Calculated properties

crystal & system & functional & remark & mean length of the stretching bonds [Å] \\
\hline
clean Si(001)-2×1 & band of the antisymmetric C-H stretch of CH3 bonded to Si (2 modes per cell) at the reacting site after the step SiH3CH3(g) → SiH2CH3* + H* (at neighbouring atoms of two dimers in one row (bare Si and bare Ge)), 2.4 nm² cell & rev-vdW-DF2 & the product may have lower forms & 1.103 \\
amorphous SiO2 with 4.1 OH per nm² & band of the Si-O stretch of OH bonded to Si (mixed with the motion of the slab's own bonds; the lower in wavenumber of 2 such; one mode per cell) at the reacting site before the step O-H* + O-Hf(C5H5)(NMe2)2* → (O)2Hf(C5H5)(NMe2)* + HNMe2 (earlier: HfCp(NMe2)3 binds at O-H and loses NMe2 as HNMe2), 1.5 nm² cell & rev-vdW-DF2 & one small patch, and a learned potential made the glass & 1.646 \\